Simulation summary

Task: estimate the DSH+SOC result for NaAcSbH [P-6m2, hexagonal] ([0001] axis strained uniaxially by -1%).
Answer: calculated E_g 1.13 eV

Task: estimate the HISS result for SnSiO4 [I41/a].
Answer: calculated E_g 5.12 eV

Q: What does PBEsol give for Fe4Pt5 [I4/mmm]?
A: The calculated E_g is 0.00 eV.

Q: What does HSE06+D3(BJ) give for In₂Ga₂Se₃Te [R3m, rhombohedral]?
A: The calculated E_g is 1.15 eV.

Task: estimate the WC result for NiAl4Si [P4/mmm].
Answer: calculated E_g 0.00 eV

Task: estimate the DD-PBE0 result for SrRuCdH₆ [Cm, monoclinic].
Answer: calculated E_g 4.00 eV

Q: What does B3PW91 give for SrBiBS4 [C2/m]?
A: The calculated E_g is 2.97 eV.

Q: What does optPBE-vdW give for Cs₂Ca₂SbAs [P4mm, tetragonal]?
A: The calculated E_g is 1.57 eV.